Calculations on Nb2MoRu (space group Fm-3m) with SOGGA11 yield a V/N of 16.0 Å^3/atom.

Calculations on BaAg2GeSSe3 (space group Cm) (-2.25% uniaxial strain along [100]) with MVS yield a calculated band-gap energy of 1.21 eV.

Calculations on the Nb-V-Pt compound Nb₂V₂Pt (space group Cm) with AM05 yield a calculated band-gap energy of 0.00 eV.

Calculations on the Ta-Mo-W compound Ta₄Mo₃W (space group P4/mmm) with r²SCAN-L yield a calculated band-gap energy of 0.00 eV.

Calculations on RbInI4O12 (space group C2) with SOGGA (remark: doubtful) yield a hole effective mass m_h* harmonically averaged over directions of 3.655 m_0.

With r²SCAN+SOC, we obtain for the Pd-Cu-Sn compound PdCuSn₄ (space group P4/mmm) (+1.5% uniaxial strain along [001]) a DOS within ~0.2 eV of E_F of 0.321 states/eV per atom, an E_strained − E_unstrained of 0.782 meV atom⁻¹ and a uniaxial normal stress (compression negative) of 0.997 GPa.

Calculations on a sheet of In₂TeSe with evGW0@r²SCAN yield a calculated band-gap energy of 2.71 eV.

With HSE06, we obtain for cesium lead zinc sulfide (Cs₂PbZn₂S₄) (space group C2/m) a threshold energy for strong absorption (10 per micrometer) of 3.804 eV, a reflectance at 589 nm of 17.30 %, a real refractive index (589 nm) of 2.424, an extinction coefficient κ (λ = 589 nm) of 0.000, a real refractive index (193 nm) of 1.857 and an extinction coefficient κ (λ = 193 nm) of 1.490.

With optB88-vdW, we obtain for niobium molybdenum sulfide (NbMoS₄) (space group R3m) a DOS within ~0.2 eV of E_F of 0.462 states/eV per atom.

With SevenNet-l3i5 (machine-learned potential), we obtain for hafnium zirconium silicide (HfZrSi₂) (space group P4/mmm) (+3% uniaxial strain along [100], other dimensions held) an E_strained − E_unstrained of 9.541 meV atom⁻¹ and a uniaxial normal stress (compression negative) of 5.085 GPa.

With TM, we obtain for MoPd3 (space group R-3m) a V/N of 14.8 Å^3/atom.

Calculations on Hf₂Zr₃S₇Se₃ (space group P3m1) (on the lattice of Zr3Pt2S7Se3) with LDA (remark: doubtful: the gap is so narrow that the bands may be crossed or inverted) yield a calculated band-gap energy of 0.02 eV.